Hg2GeSiSb4 (space group I-4); r2SCAN+rVV10; mass per unit volume: 6.74 g cm⁻³; formation energy ΔEcp relative to the most competing phases: 113 meV atom⁻¹; cohesive energy: 2.56 eV per atom; density of states at the Fermi energy: 0.01 per eV per atom
Na2GeS3 (space group P21/c); r2SCAN+rVV10; formation energy from the elements: -1.0 eV per atom
monoclinic Mg2ZnTe3 (space group Cc, No. 9); r2SCAN+rVV10; κL along a at 300 K (BTE, r2SCAN): 10.41 W/m-K; b-axis κl at T = 300 K obtained by solving the BTE with the r²SCAN functional: 9.39 W/m-K; κL along c at 300 K (r2SCAN-BTE): 10.42 W/m-K; phonon mean free path at which the normalized cumulative κL reaches 0.5 (BTE with r2SCAN, T = 300 K): 250.5 nm; directionally averaged lattice thermal conductivity κl at 300 K for a monoisotopic composition (Peierls–Boltzmann equation, r2SCAN): 10.26 W/m-K; Γ_4ph/Γ_total of heat-carrying phonons at 300 K (r2SCAN, BTE): 17.9 %
monoclinic BaLaF5 (space group C2/c, No. 15); r2SCAN; total magnetic moment per atom: 0.0 Bohr magnetons per atom
orthorhombic Cd5Te4S (space group Imm2, No. 44); r2SCAN+rVV10; total magnetic moment per atom: 0.0 Bohr magnetons per atom
TiW (space group Fd-3m); Meep, on r2SCAN; dense-line contrast of the mask: 91.3 %; mask-induced best-focus difference between two pitches: 14.3 nm
BaIn2Bi (space group Cmcm), gap: HSE06, wavelength: 193, period: 100, width: 30, height: 150; Meep, on r2SCAN; wire-grid polarizer extinction ratio at 193 nm: 9.0 dB; WGP transmission T (λ = 193 nm): 27 %
Zr2BS MAX phase; r2SCAN; defect-free London length λL calculated with r2SCAN, including the spin-orbit correction if any: 57 nm; clean-limit coherence length (r2SCAN, with any SOC correction): 1629 nm; λ⟨ω²⟩ (r2SCAN, with any SOC correction): 534 meV²; logarithmic average phonon frequency ω_log: 28.2 meV
Ag8Au3 (space group C2/m); r2SCAN; shear modulus μ: 30 GPa; Young's modulus: 84 GPa
orthorhombic Nb2O2(SO4)3(010) surface (space group Pna2_1, No. 33); r2SCAN+rVV10; surface formation energy: 0.6 J/m²
GaAl4Sb5 (space group R3m); r2SCAN+rVV10; bulk modulus B: 57 GPa
tetragonal Cu2InGaTe4 (space group I-4, No. 82); AMSET without the carriers' screening of phonons (r2SCAN's bands fitted to HSE06's, with spin-orbit coupling); polar optical phonon (POP) fraction of intrinsic hole scattering at 600 K: 89 %; AMSET peak σS² along the most favorable axis divided by σS² along the least favorable axis at equal p-type doping and 600 K: 1.0; doping-optimised p-type AMSET power factor along the most favourable axis at 600 K: 27.3 μW/(cm K²); AMSET electrical conductivity at 600 K for a hole concentration of 10¹⁹ cm⁻³: 122 S/cm; μh (p = 10¹⁹ cm⁻³, 600 K, AMSET): 76 cm²/(V s)